Calculated properties

crystal	space group	case	functional	remark	result
Zr	P6_3/mmc, #194	C bound to a monovacancy, vacancy creation plus C insertion beside 6 Zr, CH4 dissociating to supply C and give off H2	PBEsol on rescaled r2SCAN geometries	not checked against measurements; a site further from the vacancy may bind it more	dissolution energy neglecting zero-point vibrations 1.84 eV; impurity solution energy after r2SCAN zero-point correction 1.28 eV
N_O defect near the interface between amorphous HfO2 and the amorphous InGa3Zn2O8 beneath it	-	a-InGa3Zn2O8 side, 0.6 Å from interface 1, local coordination 1 Ga + 1 Hf + 1 Zn	HSE06	one site in one model; this method missed its lab check	isotropic N-14 hyperfine coupling constant of the atom with the largest spin density, charge state 0 26.3 MHz
reaction Sc(Me-amd)Cp2* → Sc(CH3NC(CH3)NCH2)Cp2* + H* on Al/Sc-terminated Al3Sc(111) precovered with 15.3 Al per nm²	-	2.03 nm² cell, Me-amd: N,N'-dimethylacetamidinate	optB88-vdW//rev-vdW-DF2	the same calculation in rev-vdW-DF2 missed its lab check on clean surfaces' barriers; the surface itself rearranges; the layer rearranges into a higher form than its reference, and a lower one may exist; the clean surface was searched harder than the layer; only an estimate, as no saddle converged	change in transition-state energy from the clean surface, with both energies relative to the gas 0.41 eV
monoclinic HfO2	-	Nb-F pair (Nb_Hf–F_O), charge 0, spin 1, on the O site with 3 Hf at a mean 2.08 Å, about C1 symmetry, nucleus: O with 3 Hf at 2.13 to 2.21 Å and 1 Nb at 2.20 Å, 2.2 Å from the atom with the most spin	HSE06	-	¹⁷O isotropic hyperfine coupling constant 1.27 MHz; ¹⁷O anisotropic HFCC A_aniso (A∥ = A_iso + 2A_aniso) -1.80 MHz; e²qQ/h for ¹⁷O -0.78 MHz; EFG asymmetry parameter η 0.23; net spin within the atom's Voronoi cell 0.065 electrons; PAW-sphere p spin population of the atom 0.014 electrons
homogeneous gas-phase protolytic reaction between Sn(NH2)3Cl and NH3 producing Sn(NH2)4 and HCl	-	-	PW6B95-D3(BJ)//ωB97X-D3(BJ)	-	enthalpy change from reactants to products at 298 K 98.0 kJ/mol
rock salt Al0.67Sc0.33N with Zn on 4.17% of the cation sites and Si on 4.17% of the cation sites	-	stress-free, one quasi-random Al28Sc16Si2Zn2N48 cell	LDA	not checked against measurements	a lattice parameter 4.179 angstrom
the gas-phase ion-pair formation e⁻ + NbCl5(NMe3) → NbCl5⁻ + NMe3⁺ + e⁻	-	-	B2GP-PLYP-D3(BJ)//ωB97X-D3(BJ)	not checked against measurements	thermochemical threshold at 0 K 5.69 eV
amorphous In-Ga-Zn oxide (In:Ga:Zn = 2:3:1)	-	Ga atom (bonded to 4 O; to 5 O without the defect; 3.87 Å from the defect) at an O vacancy (charge 0; the missing O was bonded to 2 In and 2 Ga; nearest metals In at 1.9 Å, Ga at 1.9 Å, Ga at 2.4 Å, In at 2.4 Å and In at 3.6 Å)	r²SCAN	not checked against measurements; a learned potential made the glass; with the core hole its sign may differ	ΔE_B(Ga 1s, initial state) with respect to the pristine-film Ga average 0.18 eV; initial-state Ga 1s core-level shift (CLS) from the same atom's binding energy in the pristine structure -0.09 eV
wurtzite Al0.67Sc0.33N(0001) film sandwiched between Ti-terminated TiN(111) electrodes under short-circuit conditions	-	8 cation planes thick, ordered alloy with zigzag chains of the rarer cation, rock-salt TiN strained to fit the film, single domain, with Ga in place of all the outermost cations at its top interface, polarized toward the top interface	r2SCAN+rVV10	not checked against measurements; the electrode is strained by up to 5.6%; an interface reacted	electric field across the film thickness (negative when opposing the polarisation) 0.6 MV/cm
amorphous InGaZnO_x (In/Ga/Zn molar ratio 4/2/3)	-	O atom (of a hydroxyl; neighbours Zn at 1.98 Å (which has 4 O), In at 2.17 Å (5 O), In at 2.58 Å (5 O); H at 0.982 Å; 0.98 Å from the defect) at interstitial H (charge +1; as a hydroxyl; nearest metals Zn at 2.5 Å, In at 2.6 Å, In at 2.9 Å, In at 3.1 Å and Ga at 3.2 Å), 1 eV broadening applied, energy calibrant: measured ZnO peak	r2SCAN with half a core hole	not checked against measurements; a learned potential made the glass	X-ray absorption cross section at the single peak of the oxygen K edge 1.59 Mb
amorphous InGaZnO_x (In/Ga/Zn molar ratio 4/1/1)	-	O atom (of a hydroxyl; neighbours In at 2.09 Å (which has 5 O), In at 2.28 Å (6 O), In at 2.41 Å (6 O); H at 0.972 Å; 0.97 Å from the defect) at interstitial H (charge +1; as a hydroxyl; nearest metals In at 2.5 Å, In at 2.5 Å, In at 2.8 Å, In at 3.0 Å and In at 3.3 Å)	LAK on r2SCAN geometries	such values missed their lab check; a learned potential made the glass	¹⁷O QCC (C_Q) -5.80 MHz; EFG asymmetry parameter η 0.48
diamond-cubic Ge	Fd-3m	In on Ge's site next to S on Ge's site, at the measured lattice, charge +1, atom: In with 3 Ge at 2.56 Å and 1 S at 2.68 Å, part of the defect	PBEsol ΔSCF on r2SCAN geometries	such values missed their lab check, which had only other elements; one k-point can split like atoms by about 0.3 eV; less sure, as charge may have moved towards the hole	In 3d core-level binding energy shift relative to substitutional In on the Ge site in charge state -1 0.89 eV
zinc blende SiGe	-	interstitial Mn (Mn_i), an ordered alloy, charge 0, spin 3/2, about C3v symmetry, nucleus: Si with 4 Ge at 2.40 Å, 4.59 Å from the atom with the most spin, mean of 6 alike	DD-PBE0 on HSE06 geometries	the ground state is unsure	net spin within the atom's Voronoi cell 0.000 electrons
gas-phase ion-pair formation e⁻ + GaCl(NEt2) → Ga(NEt2)⁺ + Cl⁻ + e⁻	-	-	CCSD(T)//ωB97X-D3(BJ)	not checked against measurements	thermochemical threshold at 0 K 6.28 eV
hydrogen-passivated Si(100)-2×1 surface with one H bonded to each dimer Si atom	-	reaction Si-H* + AlMe3 → Si-Me* + AlHMe2 (ligand's swap with surface hydrogen), cell area 1.18 nm²	transition-state theory on HSE06-D3(BJ)//r2SCAN+rVV10 with a ωB97M-V cluster correction	not checked against measurements	log_10 k(300 °C) for barrier crossing by the adsorbed reactant (k in s⁻¹) 2.4; log_10 k(400 °C) for barrier crossing by the adsorbed reactant (k in s⁻¹) 3.7
pyridine adsorbed on TiN(111), with a full layer of F in the places of the next N	-	coverage 1.08 per nm², intact	r2SCAN+rVV10	an idealized termination	minimum nonbonded N(ads)···Ti(surf) distance 3.88 angstrom
interstitial O at the coincidence heterointerface joining Al-terminated θ-phase CuAl2(001) to N-terminated WC-structured TaN(0001)	-	most stable interstitial configuration, interfacial area of 1.08 nm² per solute, 3:15 surface-cell matching, rotated 15°, strains of 0.1% and -3.7% applied to TaN	r²SCAN	not checked against measurements; an idealized interface, with no sites tried inside the TaN	segregation energy referenced to an interstitial site in bulk CuAl2 (negative values favor segregation) -0.85 eV
La:HfO2 in the non-polar Pbcn phase, with La on 6.25% of cation sites and compensating V_O on 1.56% of O sites	-	epitaxially strained to the (001) plane of the polar phase at -2% biaxial strain, in its own lowest-energy orientation, single Hf30La2O63 SQS	HSE06 on r2SCAN+rVV10 geometries	not checked against measurements	energy of the highest filled state with respect to the polar Pca2_1 film's, with the anions as the alignment reference -0.24 eV; conduction band minimum relative to that of the polar Pca21 film (aligned at the anions) -0.47 eV
2H-WSe2	-	H-Nb pair (H_i–Nb_W), 2H polytype, at the measured lattice, charge 0, C2v symmetry, local vibrational mode: the 4th highest of 4, mostly of atoms other than the defect's H	r²SCAN	may lie within the host's longitudinal optical band	harmonic frequency 325 1/cm
CaO	Fm-3m, #225	under (110)[1-10] shear, all other stress components relaxed	PBEsol	past the first instability in r2SCAN	true shear stress at a shear strain of 14% 9.69 GPa; true shear stress at a shear strain of 17.5% 10.9 GPa; true shear stress at a shear strain of 21% 11.6 GPa; true shear stress at a shear strain of 24.5% 11.9 GPa; true shear stress at a shear strain of 28% 11.8 GPa; true shear stress at a shear strain of 31.5% 11.4 GPa
a bilayer of H-MoSTe (Te-Mo-S from the bottom) on MoSe2 with its upper layer shifted 5/6 of the cell's long diagonal from AbA AbA stacking	-	sites lettered from the bottom, anions in capitals, strained to a common lattice, AbA BcB is at 1/3	r2SCAN+rVV10	not checked against measurements	ΔE relative to AbA BcB stacking 37.50 meV per unit cell; van der Waals gap (distance between facing atomic planes) 3.799 angstrom; electrostatic potential difference (vacuum above minus vacuum below) -1412.5 mV
H2* + F* → HF* + H* on Mo(321) predosed to 10.8 F per nm²	-	supercell area of 1.11 nm²	harmonic transition-state theory on r2SCAN+rVV10//rev-vdW-DF2	the same calculation in rev-vdW-DF2 missed its lab check on clean surfaces' barriers	log10 of the forward rate coefficient in s⁻¹ per surface site at 200 °C, for unit coverages of the reactants 0.9; log10 of the forward rate coefficient in s⁻¹ per surface site at 300 °C, for unit coverages of the reactants 2.5; log10 of the forward rate coefficient in s⁻¹ per surface site at 400 °C, for unit coverages of the reactants 3.6; lg(k_rev/s⁻¹) at 300 °C, site-normalised, unit coverages 7.1
tetragonal rutile SnO2	-	Sn vacancy (V_Sn), spin magnetic moments of 0 and 1 μB in charge states 0 and -1, respectively, metastable in charge state 0	DD-r2SCAN	the same atoms are lower as another defect	mass-weighted lattice relaxation ΔQ between the 0 and -1 charge states 6.32 amu^½ Å; maximum atomic displacement between charge states 0 and -1 1.01 angstrom
H-covered In0.5Ga0.5P(001) (2×2)	-	band of the rock of CH3 bonded to Zn (2 modes per cell) at the reacting site after the step Zn(CH3)2(g) + H* → ZnCH3* + CH4(g) (at a surface P atom; with one H on each dimer), 1.3 nm² surface cell	rev-vdW-DF2	the product may have lower forms	intensity-weighted mean harmonic frequency 682 1/cm
bare Ru(0001)	-	Cl atom (bonded to Si, and to Ru of the surface; one of 2 alike) of intact adsorbed SiMe2Cl2, coverage 0.99 per nm²	RPBE ΔSCF on r2SCAN+rVV10 geometries	not checked against measurements; at best metastable, as a reacted form is lower	core-level Cl 2p3/2 binding-energy shift (relative to Cl bonded to Si in gaseous SiMe2Cl2, after adding the adsorbate-free surface's work function) -0.59 eV
NH2/H-terminated AlN(10-10) (one NH2 on each surface Al, one H on each surface N)	-	band of the rock of NH2 bonded to Al (the lower in wavenumber of 2 such; 2 modes per cell) at the reacting site after the step N-H* + HfCl4 → N-HfCl3* + HCl, 0.9 nm² surface cell	PBEsol	the product may have lower forms; less sure, as it couples to atoms that were held	intensity-weighted mean harmonic frequency 674 1/cm
thermally activated atomic layer deposition of Ni2Al3 on the Al termination of Ni2Al3(10-11) by alternating exposure to Ni[MeC(NiPr)2]2 and then Al(CH3)3	-	doses: 10 Pa for 2 s then 100 Pa for 10 s, with 5 s purges, iPr-amd: N,N'-diisopropylacetamidinate	a mean-field microkinetic model on r2SCAN+rVV10//rev-vdW-DF2 (worse than guessing on published processes)	this model missed its lab check; the precursor already loosens a ligand as it lands; the model has no sink for the precursor's carbon, so any that stays limits growth; saturation is unsure, as dense layers rebuild the surface; no growth of Ni2Al3, with solid AlN favoured; that may be false, as this functional puts deposition too far uphill	net Al gain per ALD cycle at a substrate temperature of 100 °C 0.00 atoms/nm²; net Ni gain per ALD cycle at a substrate temperature of 100 °C 0.0068 atoms/nm²; net Al gain per ALD cycle at a substrate temperature of 200 °C 0.00 atoms/nm²; net Ni gain per ALD cycle at a substrate temperature of 200 °C 0.00 atoms/nm²
GaN	P6_3mc, #186	Zn_Ga at the perfect basal screw dislocation, Burgers vector 1/3⟨11-20⟩, line along ⟨11-20⟩, core structure: shuffle set, in the middle of a six-membered ring, one defect per 12.7 Å of line	r²SCAN	this method missed its lab check in Si	binding energy to the dislocation in charge state -1 (positive = attractive) 0.51 eV; binding energy to the dislocation in charge state 0 (positive = attractive) 0.71 eV
originally bare, Si–O–Si-bridged α-quartz SiO2(0001) to which HCl has been added at 7.0 per nm²	-	recoil ejection of H from the surface, kick along the outward normal to the H atom and not to its ligands, which has 1 H-Cl bond to the surface or its ligands and lies 0.05 Å below the highest atom, 1.44 nm² cell at 0 K	r2SCAN+rVV10 on r2SCAN geometries	not checked against measurements	frozen-geometry removal energy E_rem of neutral H 4.58 eV
anatase TiO2	I4_1/amd, #141	Mg replacing Ti (Mg_Ti), overall spin moment 2 μB when the defect charge is +2, 1 μB when it is +1	r²SCAN	the same atoms are lower as another defect; one charge would lose its carrier to a band; the host also self-traps holes; from an extrapolated curve; such barriers missed their lab check, and real ones can be far lower	classical barrier to hole trapping by the defect in charge state +1, from configuration-coordinate curves 0.24 eV; E_b (Marcus), hole capture, q = +1 0.26 eV
surface step NH3* + I* → NH2* + HI* on the Mo/Si-terminated (110) surface of tetragonal MoSi2	-	-	rev-vdW-DF2	-	breaking N-H bond distance at the TS 1.68 angstrom; H-I separation at the saddle point for the nascent bond 1.75 angstrom; imaginary frequency of the transition state (magnitude, rigid slab) 533 1/cm; transition-state net Bader charge of the adsorbate -0.62 e; ZPE(TS) − ZPE(reactant state) -0.19 eV
AlCl3(a) → AlCl2(a) + Cl(a) on Al-terminated Al3Ta(110) predosed to a coverage of 7.2 Br atoms/nm²	-	A = 1.4 nm²	harmonic transition-state theory on RPBE//rev-vdW-DF2	the layer has a lower arrangement that the search missed; the surface itself rearranges; may include a further rebuilding of the surface; any barrier to entering the layer is left out; may be too fast, as any rise to the separated fragments isn't counted	log10 γ (reaction probability per gas-phase collision with the surface, no blocking by the layer, 300 °C) -12.6